Computed values

crystal	symmetry	case	method	remark	result
CuIInP	I2_12_12_1, #24	-3% biaxial strain in the (100) plane	PET-OMat-S (machine-learned potential)	-	energy relative to the unstrained cell 7.461 meV/atom; mean in-plane stress, positive in tension -1.474 GPa
F2Ge2O	C2/m, #12	-0.5% biaxial strain in the (001) plane	r2SCAN+rVV10	-	energy relative to the unstrained cell 0.298 meV/atom; mean in-plane stress, positive in tension -0.175 GPa
molybdenum diselenide (MoSe2)	-	2D sheet, +3% biaxial strain in its plane	MACE-MPA-0 (machine-learned potential)	-	energy relative to the unstrained cell 19.10 meV/atom; mean in-plane stress, positive in tension 3.067 N/m
AlGaPSb	Pmm2, #25	+2% biaxial strain in the (010) plane, other dimensions held	GGA-PBEsol	-	energy relative to the unstrained cell 9.177 meV/atom; mean in-plane stress, positive in tension 2.901 GPa
GeMg2O6Si	R3, #146	+1.5% biaxial strain in the (0001) plane, other dimensions held	MACE-MPA-0+D3(BJ) (machine-learned potential)	-	energy relative to the unstrained cell 6.653 meV/atom; mean in-plane stress, positive in tension 7.395 GPa
MgSeTe2Zn2	Imm2, #44	-1.6% biaxial strain in the (001) plane	GGA-PBEsol	-	energy relative to the unstrained cell 2.752 meV/atom; mean in-plane stress, positive in tension -0.984 GPa
cubic perovskite strontium titanate	-	+0.5% uniaxial strain along [001]	GGA-PBE	-	energy relative to the unstrained cell 0.218 meV/atom; uniaxial stress, positive in tension 1.299 GPa
GeSiO4	C2	-3% uniaxial strain along [001]	PBE+D3	-	energy relative to the unstrained cell 2.924 meV/atom; uniaxial stress, positive in tension -2.086 GPa
CHfN2Ti2	Imm2, #44	+0.5% uniaxial strain along [100]	PET-OMAD-S (machine-learned potential)	-	energy relative to the unstrained cell 0.330 meV/atom; uniaxial stress, positive in tension 2.061 GPa
MoS4W	P-6m2, #187	+1% biaxial strain in the (0001) plane	LDA	-	energy relative to the unstrained cell 2.975 meV/atom; mean in-plane stress, positive in tension 2.992 GPa
Au5Sn	R32	-1.5% biaxial strain in the (0001) plane	GGA-PBEsol	doubtful: the k-mesh, or the interpolation on it, may be too coarse	energy relative to the unstrained cell 5.477 meV/atom; mean in-plane stress, positive in tension -3.402 GPa
B6Mg2W	P6/mmm, #191	+2% biaxial strain in the (0001) plane	GGA-PBEsol	doubtful	energy relative to the unstrained cell 13.43 meV/atom
Ga3AlP4	P3m1	-2% uniaxial strain along [0001]	GFN1-xTB (tight binding)	-	energy relative to the unstrained cell 3.764 meV/atom; uniaxial stress, positive in tension -2.706 GPa
Al3GaN4	Pm, #6	+3.6% uniaxial strain along [100]	PET-OMAD-S (machine-learned potential)	-	energy relative to the unstrained cell 12.64 meV/atom; uniaxial stress, positive in tension 10.63 GPa
HfN5Nb2Ti2	R3m, #160	-3% uniaxial strain along [11-20], other dimensions held	SevenNet-0 (machine-learned potential)	-	energy relative to the unstrained cell 12.14 meV/atom; uniaxial stress, positive in tension -12.50 GPa
CdInAlO4	R3m	-1% uniaxial strain along [11-20]	SevenNet-0+D3(BJ) (machine-learned potential)	-	energy relative to the unstrained cell 0.458 meV/atom; uniaxial stress, positive in tension -1.170 GPa
cubic indium phosphide	F-43m, #216	-0.5% biaxial strain in the (001) plane	MACE-MPA-0 (machine-learned potential)	-	energy relative to the unstrained cell 0.336 meV/atom; mean in-plane stress, positive in tension -0.406 GPa
Al3In2N8Sc3	C2/m, #12	+2.25% shear strain between [100] and [010]	PET-OMat-S (machine-learned potential)	-	energy relative to the unstrained cell 2.664 meV/atom; shear stress 3.517 GPa
marcasite-type osmium diphosphide	-	+2% uniaxial strain along [100]	r²SCAN	-	energy relative to the unstrained cell 6.741 meV/atom; uniaxial stress, positive in tension 7.340 GPa
Ge5Si3	P3m1, #156	-2.4% uniaxial strain along [0001]	r²SCAN	-	energy relative to the unstrained cell 7.467 meV/atom; uniaxial stress, positive in tension -4.574 GPa
LiSbTi2S6	R3	-0.75% uniaxial strain along [0001]	GGA-PBE	-	energy relative to the unstrained cell 0.221 meV/atom; uniaxial stress, positive in tension -0.431 GPa
HgZn7SeTe7	Pm	-2% uniaxial strain along [001]	Stillinger-Weber (force field)	-	energy relative to the unstrained cell 2.383 meV/atom; uniaxial stress, positive in tension -1.341 GPa
AlN5Sc4	Immm, #71	+0.8% biaxial strain in the (010) plane	PET-MAD-S 1.6 (machine-learned potential)	-	energy relative to the unstrained cell 2.019 meV/atom; mean in-plane stress, positive in tension 3.656 GPa
GeO8Sn3	Pmmm, #47	-1% biaxial strain in the (001) plane	rigid-ion Morse (force field)	-	energy relative to the unstrained cell 4.278 meV/atom; mean in-plane stress, positive in tension -6.133 GPa